Calculations on the reaction AsHC(CH3)3* → AsH* + H* + CH2C(CH3)2(g) (β-hydride elimination; the group's β H atom goes to a surface Ga atom that is two bonds from its site) at a threefold atom at the trench's edge and the dimer atom that it bears (Ga-AsHC(CH3)3 and As-H) on otherwise clean GaAs(001)-β2(2×4) (2.55 nm² cell) with r2SCAN+rVV10 (remark: the reference surface relaxed to a lower form) yield an interatomic distance of the newly created H-Ga bond in the reaction product of 1.56 Å.